DFT results

DFT-r2SCAN run on Mo [Im-3m], Ru-Ru pair (Ru on Mo's site), periodic simulation cell of 108 sites finished: d(Ru–Ru) in the lowest-energy structure found = 2.92 Å
HSE06 on r2SCAN+rVV10 geometries run on antipolar orthorhombic (Pbca) HfO2 with Eu on 18.8% of the cation sites and compensating vacancies on 4.69% of the O sites, stress-free, one quasi-random Hf26Eu6O61 cell (remark: not checked against measurements; a more distorted form of the stress-free antipolar phase is lower; 4f levels left out) finished: computed electronic band gap (counting any defect levels) = 5.5 eV
optB86b-vdW on r2SCAN geometries run on Ta5N6 [P63/mcm], Si on N's site (remark: not checked against measurements) finished: defect formation energy of dissolved Si, chemical potentials set by bulk Si and N2 = 4.50 eV
DFT-r2SCAN run on amorphous In-Ga-O with In:Ga = 1:5, O atom (bonded to 1 In and 2 Ga; 2.90 Å from the defect) at an O vacancy holding one H (charge -1; as H on metal; the missing O was bonded to 1 In and 2 Ga; nearest metals Ga at 1.4 Å, Ga at 1.6 Å, In at 2.4 Å, Ga at 2.8 Å and Ga at 3.4 Å) (remark: not checked against measurements; a learned potential made the glass; metals trap two of the electrons, and in HSE06 such forms are almost never as stable as charge +1; without the cell's charged background, about 0.2 eV higher per unit of positive charge; with the core hole its sign may differ) finished: O 1s binding energy shift without final-state effects, relative to the O average in the defect-free film = -0.68 eV, initial-state contribution to the O 1s binding energy shift, referenced to the same atom with no defect present = -0.23 eV
DFT-HSE06 run on F-decorated V_O near the interface between the (100) face of orthorhombic Hf0.5Zr0.5O2 and amorphous SiO2, depth in a-SiO2 = 5.7 Å, relative to interface 1 (remark: one site in one model; this method missed its lab check) finished: defect charge transition energy (+1/0) above the valence band edge of orthorhombic Hf0.5Zr0.5O2 = 3.97 eV, defect charge transition energy (0/-1) above the valence band edge of orthorhombic Hf0.5Zr0.5O2 = 5.19 eV
LAK on r2SCAN geometries run on amorphous In-Ga-Zn oxide (In:Ga:Zn = 3:2:1), O atom (bonded to 1 In, 1 Ga and 1 Zn; to 1 In, 1 Ga and 2 Zn without the defect; 3.69 Å from the defect) at an O vacancy holding two H (charge +2; as one H on metal and a hydroxyl; the missing O was bonded to 3 In and 1 Ga; nearest metals In at 2.1 Å, In at 2.2 Å, Ga at 2.4 Å, In at 2.4 Å and Ga at 3.7 Å) (remark: such values missed their lab check; a learned potential made the glass) finished: ¹⁷O C_Q = 4.15 MHz
HSE06 on r2SCAN geometries run on amorphous In-Ga-Zn oxide (In:Ga:Zn = 1:2:1), Ga atom (bonded to 5 O; 3.74 Å from the defect) at an O vacancy with one H 2.3 Å away (charge -1; as H on metal; the missing O was bonded to 1 In, 2 Ga and 1 Zn; the metals nearest to the vacant site are Ga at 1.6 Å, In at 1.7 Å, Ga at 2.5 Å, Zn at 2.6 Å and In at 3.7 Å) (remark: such values missed their lab check; a learned potential made the glass; metals trap two of the electrons, and in HSE06 such forms are almost never as stable as charge +1) finished: quadrupole interaction constant C_Q of the ⁷¹Ga nucleus = 23.6 MHz
r2SCAN+rVV10 run on BPSG with an atomic ratio B:P:Si = 3:2:14 (modeled as Si28B6P4O75), reaction Si-O + CH3OH → Si-OCH3 + H-O of one molecule with one Si-O bond, at one 1.63 Å bond picked for a low transition state, with the attacked Si bonded to 4 O, and the leaving O to 1 P and 1 Si at an angle of 151° to the bond, at the transition state (remark: the glass is a bond-switching model) finished: Si···O separation of the attacked centre and the leaving atom = 2.17 Å, Si(attacked)–O(molecule) distance = 1.75 Å, distance d(O–H) between the molecule's O and the H being transferred = 1.02 Å, internuclear distance r from the migrating H to the leaving-group O = 1.50 Å
harmonic transition-state theory on optB88-vdW//rev-vdW-DF2 run on CHNC* fragmentation step giving CH* + CN* on a CoSi2(110) slab with an Co/Si mixed termination (remark: the same calculation in rev-vdW-DF2 missed its lab check on barriers) finished: log10 kf(200 °C) in s⁻¹ = 2.6, log10 kf(300 °C) in s⁻¹ = 4.6, log10 kf(400 °C) in s⁻¹ = 5.9, 300 °C reverse rate constant per site at unit coverages, log10(k/s⁻¹) = 2.8
HSE06 on r2SCAN geometries run on wurtzite CdSe (P63mc) with Br on 6.25% of the Se sites (1.1×10²¹ cm⁻³), periodic array of neutral dopants, at the undoped r2SCAN+rVV10 lattice, no spin-orbit coupling (remark: not checked against measurements) finished: penetration of the Fermi level into the conduction band = 1.537 eV
DFT-HSE06 run on BN [F-43m], Be on B's site next to C on N's site, charge -1, spin 1/2, about C3v symmetry, nucleus: B with 4 N at 1.53 to 1.58 Å, 4.08 Å from the atom with the most spin, mean of 3 alike (remark: in a test radical the isotropic part was over 25% off the all-electron value) finished: isotropic component of the boron-11 hyperfine interaction = 3.65 MHz, dipolar hyperfine coupling T of ¹¹B (A∥ = a_iso + 2T) = 0.95 MHz
r2SCAN+rVV10 run on In0.5Ga0.5P(001)-(2×2), H-covered, reaction SiH4(g) + H* → SiH3* + H2(g) (exchange with a surface group; the molecule's H atom bonds to the surface group's H atom, and the rest of the molecule stays on the surface) at a surface P atom, 1 H/dimer, cell area 1.28 nm² (remark: not checked against measurements; one random arrangement of the alloy) finished: energy of reaction between isolated reactants and isolated products = -0.17 eV, energy of the separated products relative to the separated reactants, at the best site found = -0.33 eV, energy of the adsorbed products relative to the separated reactants, before desorption = -0.20 eV, energy cost of desorbing the gaseous product from the surface = 0.03 eV
TASK on r2SCAN geometries run on α-Ga2O3 (R-3c) with Nb/(Nb+Ga) = 6.25% (2.6×10²¹ cm⁻³), neutral dopants in a periodic supercell, undoped r2SCAN lattice parameters, without SOC (remark: not checked against measurements) finished: computed average energy above Ev of the dopant-induced gap band in the majority-spin channel = 4.50 eV, computed lower edge of the majority-spin in-gap impurity band relative to the VBM = 4.46 eV, computed E_top − E_VBM of the majority-spin in-gap impurity band = 4.54 eV, occupancy of the majority-spin in-gap impurity band = 100 %, Nb character of the majority-spin in-gap impurity band = 80 %, contribution of the atoms neighboring Nb to the majority-spin in-gap impurity band = 10 %
PBEsol on HSE06 geometries run on HfO2/SiO2 on Si0.75Ge0.25(001) strained to Si, Si dangling bond (backed by two Ge and one O) with added OH (charge 0; 0.4 Å into the amorphous SiO2 from the Si0.75Ge0.25/SiO2 interface at the channel's lower face; nearest its centre are O at 0.5 Å, H at 1.0 Å and Si at 1.3 Å) in a stack (remark: atoms' shifts narrowly missed their lab check; one small model of the interface; the alloy is an ordered stand-in) finished: defect-induced initial-state Si 2p core-level shift for one atom 3.7 Å from the defect center = 0.10 eV, defect-induced initial-state Si 2p core-level shift for one atom 3.9 Å from the defect center = 0.00 eV, defect-induced initial-state Si 2p core-level shift for one atom 4.0 Å from the defect center = 0.11 eV, defect-induced initial-state O 1s binding-energy shift averaged over 2 atoms 4.0 Å from the defect center = 0.03 eV, defect-induced initial-state O 1s core-level shift for one atom 4.1 Å from the defect center = -0.03 eV, defect-induced initial-state Si 2p core-level shift for one atom 4.1 Å from the defect center = 0.04 eV
DFT-r2SCAN run on Ge [Fd-3m], ordered alloy with P on 1 of 16 Ge sites, neutral Ge15P supercell, space group R3m, uniaxial tension along [111], all other stress components relaxed finished: shortest Ge–P bond length at peak stress among bonds present in the unstrained crystal = 2.42 Å, d_max(Ge–P) at peak stress over pairs that are neighbors at zero strain = 3.19 Å, shortest Ge–Ge bond length at peak stress among bonds present in the unstrained crystal = 2.44 Å, max. Ge-Ge interatomic distance at max. stress (zero-strain neighbor list) = 2.84 Å
DFT-r2SCAN run on interstitial hydrogen in amorphous indium gallium zinc oxide (In:Ga:Zn = 3:1:1), model 6 (168 atoms/cell), Fermi level at EC, reservoir ½H2 (remark: a learned potential made the glass; the activation energy is too high, to judge by measurements) finished: ΔEf(min) + ΔEm(long-range) for charge state +1 = -0.05 eV
LAK on r2SCAN geometries run on amorphous In-Ga-Zn oxide (In:Ga:Zn = 1:3:6), Zn atom (neighbours O at 1.95, 1.98 and 2.12 Å; H at 1.57 Å; nearest metal Zn at 2.58 Å; 1.57 Å from the defect) at interstitial H (charge -1; as H on metal; nearest metals Zn at 1.6 Å, Zn at 1.8 Å, Zn at 2.6 Å, Ga at 2.9 Å and Ga at 3.4 Å) (remark: such values missed their lab check; a learned potential made the glass; usually not the lowest form at this charge; includes a lasting rearrangement of the glass) finished: ⁶⁷Zn quadrupole coupling C_Q (eQV_zz/h) = -24.8 MHz, ηQ = 0.84
r2SCAN+rVV10 run on otherwise adsorbate-free Si(001)-(2×1), reaction SiHCl2* → SiCl2* + H* (decomposition of an adsorbed fragment; the group's H moves to a surface Si atom that is three or more bonds from its site, and its Si atom bonds to a surface Si atom that is bonded to its site) at neighbouring atoms of two dimers in one row (Si-SiHCl2 and Si-H), 2.36 nm² surface cell (remark: the reference surface isn't in its lowest form; the reference surface relaxed to a lower form) finished: H–Si distance for the bond formed in the reaction, in the product = 1.49 Å, length of the newly formed Si-Si bond in the product = 2.32 Å
optB88-vdW//rev-vdW-DF2 run on Ni(CH2CHCH2)2(ads) on (Al,Ni)-terminated NiAl(110) with preadsorbed Al (12.8 nm⁻²), surface cell area 0.94 nm² (remark: the same calculation in rev-vdW-DF2 missed its lab check on clean surfaces; the surface itself rearranges; it binds differently on the clean surface) finished: change in adsorption energy relative to the clean surface (positive = weaker binding) = -1.10 eV
DD-PBE0 on HSE06 geometries run on monoclinic ZrO2, magnesium-carbon pair (Mg_{Zr}–C_{O}), charge +1, spin 1/2, on the O site with 3 Zr at a mean 2.09 Å, about C1 symmetry, nucleus: O with 4 Zr at 2.14 to 2.33 Å, 2.62 Å from the atom with the most spin (remark: this charge is never the stable one) finished: ¹⁷O A_iso = -8.91 MHz, ¹⁷O dipolar hyperfine coupling T (A∥ = a_iso + 2T) = -1.94 MHz, ¹⁷O CQ = -0.95 MHz, site spin magnetisation (Voronoi-cell integration) = 0.017 electrons
r2SCAN + T-matrix and Boltzmann transport run on corundum (Al2O3), zirconium dopant on an aluminum site (Zr_{Al}), neutral defect, S = 1/2, concentration 1 × 10²⁰ cm⁻³, directionally averaged (remark: this method missed its lab check; leaves out scattering by the defect's spin or reorientation) finished: phonon thermal conductivity at 300 K with the defect's mass mismatch but unchanged force constants = 32.1 W/(m·K), κL (300 K, defect IFC perturbation only) = 30.3 W/(m·K)
r2SCAN+rVV10 run on 5-coordinate surface site on α-AlF3(01-12), reaction Al(DME)* + 3 F* → Al vacancy + AlF3(DME)(g) (DME = 1,2-dimethoxyethane) at a top Al atom (originally bonded to 5 F), 1.92 nm² surface cell (remark: not checked against measurements) finished: etch product desorption energy = 6.68 eV
ωB97X-D3(BJ) run on gas-phase reaction Hf(MeCp)2(CH3)2 + cyclo[OSiH2OSiH2] → Hf(OSiH2OSiH2(cyclo[C(CH3)CHCHCHCH]))(MeCp)(CH3)2, second reactant: a molecular model of a siloxane ring of two Si; surface modeled: silica finished: d(Si–O) of the reacting bond in the second reactant = 1.68 Å, MBO(Si–O) for the reacting bond in the second reactant = 1.06, q(Si) (Hirshfeld, reacting atom of reactant 2) = 0.5 e
B3LYP-D4/C-PCM run on second intermediate in the aqueous cleavage of the Si-Si bond of SiH(OSiH3)(SiH3)-SiH3 (a cluster model of silicon's native oxide) by water (helped by NH3), 3 further explicit waters, etchant at 1 mol/L, associative path; at this point: with the bond broken and a new group on the center finished: Si-Si bond distance (bond to the leaving group) = 4.060 Å
ωB97M-V/SMD//B3LYP-D4 run on the aqueous cleavage of the Si-H bond of SiH(NH2)2-H (a cluster model of hydrogen-rich nitride or polysilazane) by water, 3 further explicit waters, in pure water, associative path (remark: this method missed its lab check) finished: relative electronic energy of intermediate 3 (adduct, separated reactants as zero) = -76.2 kJ mol⁻¹, electronic energy of the fourth transition state relative to the separated reactants (Si-O forms and 2 H transfers) = -18.3 kJ/mol, electronic energy of INT4 (adduct) relative to the separated reactants = -94.8 kJ mol⁻¹, electronic energy ΔE of transition state 5 (Si–H scission) with respect to the free reactants = -16.0 kJ mol⁻¹, electronic energy of the fifth intermediate relative to the separated reactants (with the bond broken and a new group on the center) = -54.1 kJ/mol, electronic energy of the sixth transition state relative to the separated reactants (H transfer) = -41.3 kJ/mol
LC-ωPBE-D3(BJ)/SMD//B3LYP-D4 run on B–N bond breaking in the BN model cluster B(NH2)2–NHB(NH2)2 by HF in water, 3 extra explicit H2O, [etchant] = 1 M, associative pathway (remark: this method missed its lab check) finished: ΔG(separated reactants → product complex) at 25 °C = -48.5 kJ mol⁻¹
r2SCAN+rVV10 run on Na-Al codoped zincblende ZnO with 4.17% and 4.17% of the cations replaced, respectively, no applied stress, one SQS realization with cell contents Zn44Na2Al2O48 (remark: not checked against measurements) finished: energy relative to the wurtzite-type (B4) structure = 27.2 meV per formula unit
DFT-r2SCAN run on Ge at the Mo(110)/α-quartz SiO2(0001) coincidence interface with O-terminated SiO2, substituting on the most open Mo site, one solute atom per 1.19 nm², matched at 17:6 surface cells, rotated by 4.7°, SiO2 strained by -0.9% and -4.3% (remark: not checked against measurements; an idealized interface, with no sites tried inside the SiO2; the partner has distorted) finished: energy change on moving the solute from a substitutional site in bulk Mo to the segregation site = -0.05 eV
optB86b-vdW on r2SCAN geometries run on TaN [P-6m2], dissolved K, chemical-potential range limited by precipitation of the pure elements or by vacancies forming spontaneously, without other compounds as competing phases (remark: the same calculation in r2SCAN missed its lab check; a structure wasn't relaxed in its final electronic state; this route is in doubt) finished: equilibrium activation energy Q for diffusion via Ta vacancies in the Ta-rich limit, measured from its lowest-energy site = 6.40 eV, N-rich equilibrium activation enthalpy of diffusion via V_Ta, with its most stable site as the zero of energy = 3.73 eV
r2SCAN+rVV10//rev-vdW-DF2 run on reaction Ru(Me-amd)2(CO)2(g) → Ru(s) + 1/2 C2H4(g) + 4 HCN(g) + 2 CO(g) + 3 CH4(g), Me-amd: N,N'-dimethylacetamidinate (remark: this method missed its lab check, putting depositions too far uphill) finished: free energy of reaction, ΔGr, at 200 °C and a partial pressure of 1 bar for each gas = 0.15 eV
PBEsol on HSE06 geometries run on 4H-SiC [P6_3mc], iridium dopant on a silicon site (Ir_{Si}), 4H polytype, charge -1, spin 1, on the hexagonal site of Si, about Cs symmetry, nucleus: Si with 4 C at 1.85 to 1.90 Å, 3.11 Å from the atom with the most spin, mean of 2 alike (remark: the ground state is unsure; the isotropic part lacks core polarization) finished: ²⁹Si Fermi contact term = -15.3 MHz, axial spin-dipolar term b of the ²⁹Si A-tensor (A∥ = a_iso + 2b) = -0.58 MHz
HSE06 on r2SCAN+rVV10 geometries run on polar orthorhombic Hf0.5Zr0.5O2 (space group 29) with cation-site Sr at 6.25% and compensating O vacancies on 3.12% of the O sublattice, (111) film, -2% biaxial strain, Hf15Zr15Sr2O62 SQS cell, homogeneous polarization switching via the tetragonal phase (remark: not checked against measurements; the tetragonal structure is distorted; the reversed state isn't stable) finished: barrier toward the tetragonal phase = 25.4 meV per formula unit